DFT results

According to LAK on r²SCAN geometries, interstitial H (charge 0; as H on metal; nearest metals Zn at 1.8 Å, In at 2.7 Å, In at 3.0 Å, Zn at 3.4 Å and Zn at 3.5 Å) in amorphous InGaZnO4 of low density (5.24 g/cm³) (remark: not checked against measurements; a learned potential made the glass; this form is never the stable one in HSE06) has a standard deviation of the whole ESR pattern from In, Ga and H hyperfine splittings of 21.2 mT, a standard deviation of the whole ESR pattern from In, Ga and H hyperfine splittings (without the nucleus that adds most) of 9.2 mT and a participation ratio of the spin (as a share of a cell of about 170 atoms) of 0.030.
At the r²SCAN+rVV10 level, monoclinic (P21/c) Hf0.5Zr0.5O2 with Mg on 6.25% of the cation sites and compensating vacancies on 3.12% of the O sites (clamped to the polar phase's (001) plane at 0% biaxial strain, in its own lowest orientation, one quasi-random Hf15Zr15Mg2O62 cell) (remark: not checked against measurements) shows a mean static permittivity (at fixed strain) of 17.6, a static permittivity normal to the film (at fixed strain, with its long axis along the film's normal and its twofold axis in the film's plane) of 15.3, a mean optical permittivity of 4.60, a lowest principal static permittivity (at fixed strain) of 15.2, a middle principal static permittivity (at fixed strain) of 18.8 and a highest principal static permittivity (at fixed strain) of 18.9.
According to ωB97M-V//r²SCAN+rVV10, N2H4 adsorbed on α-quartz SiO2(0001) with 9.7 × 10¹⁴ geminal silanols per cm² (non-dissociative adsorption, θ = 0.70 nm⁻²) (remark: the same calculation in r2SCAN+rVV10 missed its lab check) has an adsorption energy (negative if bound) of -0.62 eV.
At the HSE06-D3//r²SCAN+rVV10 level, Hf(NEtMe)4 adsorbed on amorphous Al2O3 with 7.2 F per nm² (non-dissociative adsorption, θ = 0.45 nm⁻²) (remark: not checked against measurements; one small patch, and a learned potential made the glass; the surface is metastable, as it has a lower form; a bond of the surface opens) shows an adsorption energy (negative if bound) of -2.78 eV.
At the PBEsol on r²SCAN geometries level, an extra Cu atom in amorphous ZnSnO3 (charge +2, mean over cells) (remark: not checked against measurements; a learned potential made the glass) shows a barrier to migrate 10 Å from its lowest site of 1.61 eV.
At the hybrid DFT (HSE06) level, interstitial H near the interface of Si3N4 on Si(001) (1.6 Å into the Si from interface 2, bonded to 2 Si at charge +1, bonded to 1 Si at charge -1) (remark: one site in one model; one charge is only metastable; this method missed its lab check; includes rebonding) shows a vertical level above valence band of Si (charge 0 to +1) of 0.46 eV, a relaxation energy after the vertical transition (charge 0 to +1) of 0.78 eV and a mass-weighted displacement ΔQ between the charge states (+1/0) of 2.4 amu^½ Å.
According to r²SCAN+rVV10//rev-vdW-DF2, the decomposition of surface-bound CH3N(CH2)CH3 to surface-bound CH3N(CH)CH3 and hydrogen adatom on Rh(111) (remark: not checked against measurements; the slab's lower magnetic state isn't used) has a reaction energy (each species adsorbed separately) of -0.27 eV.
At the harmonic transition-state theory on RPBE//rev-vdW-DF2 level, the reaction Ta((CH3)3CN)(N(CH3)2)2(NH)* → Ta((CH3)3CN)(HN(CH3)2)(N(CH3)2)N* on N-terminated ε-TaN(10-11) shows a log10 of the forward rate constant in s⁻¹ (200 °C) of 2.4, a log10 of the forward rate constant in s⁻¹ (300 °C) of 4.4, a log10 of the forward rate constant in s⁻¹ (400 °C) of 5.7 and a log10 of the backward rate constant in s⁻¹ (300 °C) of 3.5.
According to transition-state theory on optB88-vdW//r²SCAN+rVV10, tetrakis(dimethylamido)hafnium adsorbed on a full inhibitor layer of trichloro(propyl)silane (bound by Si(nPr)Cl3 + H* → SiC3H7Cl2* + HCl; 2.6 per nm²) on a-Si3N4 with 4.3 NH2/nm² and 4.3 NH/nm² (1.16 nm² periodic slab model) (remark: not checked against measurements; one patch of a glass that a learned potential made; the slab has a lower form; with estimated vibrations) has a Arrhenius activation energy of molecular desorption (250 °C) of 0.97 eV, a log10 of the rate constant of molecular desorption in s⁻¹ (150 °C) of 7.5, a log10 of the rate constant of molecular desorption in s⁻¹ (250 °C) of 9.7 and a log10 of the rate constant of molecular desorption in s⁻¹ (350 °C) of 11.2.
At the DFT (r2SCAN) level, an O atom (bonded to 2 In and 2 Zn; 3.13 Å from the defect) at interstitial H (charge -1; as H on metal; nearest metals Zn at 1.8 Å, Zn at 1.9 Å, In at 2.1 Å, Zn at 2.9 Å and Zn at 3.0 Å) in amorphous In-Zn oxide (In:Zn = 1:3) (remark: not checked against measurements; a learned potential made the glass; usually not the lowest form at this charge; without the cell's charged background, about 0.2 eV higher per unit of positive charge; with the core hole its sign may differ) shows an initial-state O 1s binding-energy shift (relative to its element's mean in the defect-free film) of 0.11 eV and an initial-state O 1s binding-energy shift (relative to the same atom without the defect) of -0.04 eV.
According to transition-state theory on r²SCAN+rVV10, tetrakis(dimethylamido)hafnium adsorbed on a full inhibitor layer of aniline (bound by aniline → C6H6N* + ½ H2; 2.0 per nm²), less one molecule per cell, on bare W(110) surface (lateral cell area 1.48 nm², under 10 Pa of gas) (remark: not checked against measurements; with estimated vibrations) has a log10 of the equilibrium fractional coverage by the intact molecule, ignoring reactions (250 °C) of 0.0.
According to LAK on r²SCAN geometries, a Ga atom (bonded to 4 O; 2.97 Å from the defect) at an O vacancy (charge +2; the missing O was bonded to 2 Ga and 1 Zn; nearest metals Ga at 2.0 Å, Zn at 2.4 Å, Ga at 2.9 Å, Ga at 3.0 Å and Ga at 3.1 Å) in amorphous gallium zinc oxide with an atomic Ga:Zn ratio of 5:1 (remark: such values missed their lab check; a learned potential made the glass; includes a lasting rearrangement of the glass) has a quadrupole coupling C_Q of ⁷¹Ga of -18.1 MHz.
At the CCSD(T)//ωB97X-D3(BJ) level, the gas-phase DEA reaction InF(OH)2 + e⁻ → In(OH)2 + F⁻ (remark: not checked against measurements) shows a thermochemical threshold energy at 0 K of 1.32 eV.
According to DD-PBE0 on HSE06 geometries, a N interstitial adjacent to a N interstitial in wurtzite gallium mononitride (charge +1, spin 1/2, about C1 symmetry, nucleus: Ga with 4 N at 1.85 to 2.01 Å and 2 Ga at 2.72 to 2.73 Å, 1.85 Å from the atom with the most spin) (remark: the sign means little, as η is near 1) has a quadrupole coupling eQVzz/h of ⁶⁹Ga of 53.9 MHz.
At the harmonic transition-state theory on RPBE//rev-vdW-DF2 level, Al(CH3)2ClI* + TaI4* → Ta(CH3)I4* + Al(CH3)ClI* on Al3Ta(110) (Al termination) (remark: only an estimate, as no saddle converged) shows a log10 of the forward rate constant in s⁻¹ (200 °C, per site at unit coverages) of -14.0, a log10 of the forward rate constant in s⁻¹ (300 °C, per site at unit coverages) of -9.5, a log10 of the forward rate constant in s⁻¹ (400 °C, per site at unit coverages) of -6.4 and a log10 of the backward rate constant in s⁻¹ (300 °C, per site at unit coverages) of -1.5.
According to HSE06 on r²SCAN geometries, an In atom (bonded to 6 O; 2.42 Å from the defect) at interstitial H (charge +1; as a hydroxyl; nearest metals Zn at 2.4 Å, In at 2.4 Å, Zn at 2.5 Å, Zn at 2.7 Å and Zn at 2.7 Å) in amorphous In-Ga-Zn oxide (In:Ga:Zn = 1:3:2) (remark: such values missed their lab check, which had only other elements; a learned potential made the glass) has a quadrupole coupling C_Q of ¹¹⁵In of 278 MHz.
According to DFT-PBEsol, Ruddlesden-Popper Sr3Ti2O7 with 1 La for Sr and 1 Na for Sr in 2 formula units (lowest arrangement found, stress-free, space group P1, the ideal Ruddlesden-Popper cell's axes a ≤ b) (remark: not checked against measurements) has a lattice constant a of 3.862 Å, a lattice constant b of 3.864 Å, a lattice constant c of 20.298 Å, a volume per formula unit of 151.45 Å³, a mean bond angle at the anions that join octahedra of 167.5 degrees and a largest deviation of a cell angle from 90° of 0.1 degrees.
According to HSE06 + Boltzmann transport with a constant mean free path, Pd2Sn (Pnma) (r2SCAN structure, axes b < a < c) (remark: the same calculation in r2SCAN missed its lab check) has an apparent carrier density from the size of the mean Hall coefficient at 295 K of 5.53 ×10²² cm⁻³ and a Hall mobility at 295 K per nm of mean free path of 0.787 cm²/(V s).
At the r²SCAN ΔSCF on r²SCAN+rVV10 geometries level, a surface Ru atom (bonded to 6 Al and 4 Ru, and to S of the adsorbate; 0.2 Å above the adsorbate-free surface's top heavy atom) beside intact adsorbed thiophene on RuAl(110) (clean surface) (θ = 1.00 nm⁻²) (remark: its lab check passed, but had no case like this; at best metastable, as a reacted form is lower) shows a core-level Ru 3d5/2 binding-energy shift (relative to the substrate's own line) of 0.23 eV, an initial-state part of the Ru 3d5/2 shift (relative to the substrate's own line) of 0.26 eV and a final-state (screening) part of the Ru 3d5/2 shift (relative to the substrate's own line) of -0.03 eV.
At the DFT-PBEsol level, interstitial H in wurtzite BeO (P63mc) (charge +1) (remark: its small supercell probably lowers the symmetry; rough, as an atom is too loosely held to be harmonic) shows a stretching force constant between H and O (the nearest O) of 43.5 eV/Å², a stretching force constant between H and Be (the nearest Be) of 3.1 eV/Å², a stretching force constant between H and O (the 2nd nearest O) of -0.7 eV/Å², a stretching force constant between H and Be (the 2nd to 3rd nearest Be) of 1.9 eV/Å², a stretching force constant between H and O (the 3rd to 4th nearest O) of -0.7 eV/Å² and a stretching force constant between H and Be (the 4th nearest Be) of 1.9 eV/Å².
According to optB86b-vdW on r²SCAN geometries, Cu on the Si site in titanium carbosilicide (Ti3SiC2) (P6_3/mmc) (remark: not checked against measurements) has a solution energy (against bulk Cu and bulk Si) of 1.29 eV.
At the transition-state theory on rev-vdW-DF2//r²SCAN+rVV10 level, the reaction PH3(g) → PH2* + H* (dissociative adsorption) at the two atoms of one dimer (bare Si and bare Si) on clean Si(001)-2×1, strained by −3.0% in its plane (2.22 nm² cell) (remark: r2SCAN+rVV10 missed its lab check on barriers) shows a log10 of the rate of crossing the barrier in s⁻¹ (from the gas at 1 Torr, per free site, 400 °C) of 4.8, a log10 of the rate of crossing the barrier in s⁻¹ (from the gas at 1 Torr, per free site, 600 °C) of 4.3, a log10 of the rate of crossing the barrier in s⁻¹ (from the gas at 1 Torr, per free site, 800 °C) of 4.0, a log10 of the rate of crossing the barrier in s⁻¹ (from the gas at 1 Torr, per free site, 1000 °C) of 3.8, a log10 of the rate constant of crossing the barrier in s⁻¹ (from the adsorbed state, 400 °C) of 7.5 and a log10 of the rate constant of crossing the barrier in s⁻¹ (from the adsorbed state, 600 °C) of 8.7.
According to transition-state theory on rev-vdW-DF2//r²SCAN+rVV10, the reaction Hf(OtBu)4 → Hf(OtBu)3* + OtBu* (Hf(OtBu)4 = tetrakis(tert-butoxo)hafnium) at a full inhibitor layer of pyridine (bound by pyridine → pyridine*; 2.5 per nm²) on bare Ru(0001) (1.57 nm² cell, gas at 10 Pa) (remark: not checked against measurements; the inhibitors move aside, over an unknown barrier; with estimated vibrations) has a log10 of the rate constant of the reaction from the adsorbed state in s⁻¹ (250 °C) of -8.7.
According to RPBE, Co at the Σ11 (332)[1-10] symmetric tilt grain boundary of fcc Cu (one solute per 1.20 nm² of boundary area) (remark: the same calculation in r2SCAN missed its lab check) has a segregation energy from a substitutional site in bulk Cu (negative if bound) (most stable site) of 0.00 eV.
At the optB88-vdW//rev-vdW-DF2 level, the reaction Mo(PhMe)2(g) + 14 H2O(g) → Mo(s) + 14 CO(g) + 22 H2(g) (remark: this method missed its lab check, putting depositions too far uphill) shows an electronic reaction energy of 21.79 eV, a reaction free energy with each gas at 1 bar (200 °C) of 3.71 eV, a reaction free energy with each gas at 1 bar (300 °C) of 0.92 eV and a reaction free energy with each gas at 1 bar (400 °C) of -1.90 eV.
At the PBE0-D3(BJ)/SMD//B3LYP-D4 with no outer waters level, the aqueous conversion of [Cu(C6H4N3)(H2O)4]⁺ (square pyramidal, doublet, ligand bound by 1 ring N) to [Cu(C6H4N3)(H2O)5]⁺ (octahedral, doublet, ligand bound by 1 ring N) (balanced by liquid water; ligand, in any protonation state: benzotriazole) (remark: not checked against measurements) shows a standard Gibbs energy change at 25 °C of 4.0 kJ/mol.
According to r²SCAN+rVV10, a zero-bias MIM junction of FE Hf0.5Zr0.5O2(001) (Pca2_1) with Mo(110) on both sides (8 cation planes thick, ordered alloy, bcc Mo strained to fit the film, abrupt single-domain model, polarization counted from cubic fluorite, with Ta in place of all the outermost cations and 1/2 O added for each outermost cation at its top interface, polarized toward the top interface, at the interface that the polarization points away from) (remark: not checked against measurements) has an areal density of contacts from the film's O to the electrode's Mo of 18.9 per nm², a shortest length of contacts from the film's O to the electrode's Mo of 2.07 Å, a mean length of contacts from the film's O to the electrode's Mo of 2.19 Å, an areal density of contacts from the film's Hf to the electrode's Mo of 12.6 per nm², a shortest length of contacts from the film's Hf to the electrode's Mo of 2.94 Å and a mean length of contacts from the film's Hf to the electrode's Mo of 3.41 Å.
At the PBE0-D3(BJ)/SMD//B3LYP-D4 level, the aqueous cleavage of the Si-Si bond of SiH2(OH)-SiH2BH3⁻ (a cluster model of boron-doped silicon) by HF (3 additional explicit water molecules, 1 M etchant, associative mechanism) (remark: this method missed its lab check) shows a Gibbs energy of the reactant complex relative to the separated reactants (25 °C) of 15.6 kJ/mol, a Gibbs energy of the intermediate relative to the separated reactants (adduct, 25 °C) of 72.3 kJ/mol, a Gibbs energy of the second transition state relative to the separated reactants (Si-Si breaks and H transfer, 25 °C) of 130.5 kJ/mol and a Gibbs energy of the product complex relative to the separated reactants (25 °C) of -77.9 kJ/mol.
At the rev-vdW-DF2 level, Hf substituting for one Ir atom at a depth of 0.3 Å in Al/Ir-terminated IrAl(110) (remark: this method missed its lab check on pure metals) shows a substitution energy (Hf taken from solid Hf, Ir returned to solid Ir) of 0.21 eV and a segregation energy (from the like site 4.4 Å deep, negative if this site is favored) of -1.77 eV.
At the hybrid DFT (HSE06) level, a Si dangling bond (backed by three Si, a centre of the Pb family) near the interface of Si(110)/SiO2/HfO2 system (0.8 Å beneath the top (110) surface of Si in contact with SiO2, interface 1) (remark: one site in one model) shows a net spin moment (charge state +1) of 0.00 μB, a length of the Si atom's shortest bond, to Si (charge state +1) of 2.299 Å and an intrinsic atomic orbital (IAO) charge of the Si atom (charge state +1) of 0.12 e.
At the HSE06 on r²SCAN geometries level, Mg replacing Al at a mixed edge–screw threading dislocation with an a+c Burgers vector in aluminium nitride (AlN) (P6_3mc) (Burgers vector b = 1/3⟨11-23⟩, ξ ∥ [0001], glide plane (1-100), most stable core structure found, defect spacing of 10.0 Å along the dislocation line) (remark: the same calculation in r2SCAN missed its lab check in Si; may not be converged with the cell's size) shows a binding energy to the dislocation (positive if they attract, charge -1) of 1.24 eV.
According to B2GP-PLYP-D3(BJ)//ωB97X-D3(BJ), the InH2⁻ + PH3⁺ ion-pair channel of gas-phase InH2(PH3) under electron impact (remark: not checked against measurements) has a thermochemical threshold energy at 0 K of 8.74 eV.